DFT results

r2SCAN meta-GGA gives cubic V3W5 [Im-3m] ((110) in-plane biaxial strain of -0.75%) a calculated band gap of 0.0 eV. PET-MAD-S 1.6 (machine-learned potential) gives rhombohedral CdAl4As4S [R3m] ((0001) in-plane biaxial strain of -0.75%) an energy relative to the unstrained cell of 1.176 meV/atom and a mean in-plane stress, positive in tension of -1.089 GPa.